Crystal	Symmetry	Case	Method	Remark	Result
4H-silicon carbide	P6₃mc, #186	O_C-B_C complex, 4H polytype, charge 0, spin 1/2, on the hexagonal site of C and the quasi-cubic site of C, about Cs symmetry, nucleus: Si with 4 C at 1.86 to 1.89 Å, 2.9 Å from the atom with the most spin, mean of 2 alike	PBEsol on HSE06 geometries	-	Voronoi atomic spin population ρ 0.026 electrons
ferroelectric orthorhombic hafnium oxide	-	F_O, charge 0, spin 1/2, on the O site with 3 Hf at a mean 2.10 Å, about C1 symmetry, nucleus: Hf with 7 O at 2.06 to 2.22 Å, 3.38 Å from the atom with the most spin	DD-PBE0 on HSE06 geometries	this charge is never the stable one; the electron may be partly the host's own	Voronoi atomic spin population ρ 0.021 electrons
diamond cubic silicon	Fd3̄m, #227	Zrᵢ, charge +2, spin 1, about C3v symmetry, nucleus: Si with 4 Si at 2.33 to 2.36 Å, 4.85 Å from the atom with the most spin, mean of 3 alike	HSE	-	Voronoi atomic spin population ρ 0.013 electrons; spin-up minus spin-down s occupation in the atom's PAW sphere 0.003 electrons; spin-up minus spin-down p occupation in the atom's PAW sphere 0.003 electrons; d contribution to the site's PAW-sphere spin magnetisation 0.001 electrons
α-quartz silica	P3₂21, #154	As_Si-Al_Si complex, charge +1, spin 1/2, about C1 symmetry, nucleus: Si with 4 O at 1.59 to 1.68 Å, 1.68 Å from the atom with the most spin	r2SCAN on HSE06 geometries	HSE06, which gave the structure, may spread the hole too far	Voronoi atomic spin population ρ -0.011 electrons
beta-silicon nitride	P6₃/m, #176	Sb_Si, charge 0, spin 1/2, about Cs symmetry, nucleus: Si with 4 N at 1.70 to 1.73 Å, 3.23 Å from the atom with the most spin	PBEsol on HSE06 geometries	this charge is never the stable one	Voronoi atomic spin population ρ 0.006 electrons